r2SCAN run on Co3Te8 (10-10) surface (R-3, rhombohedral) finished: surface energy per unit area = 0.32 J/m²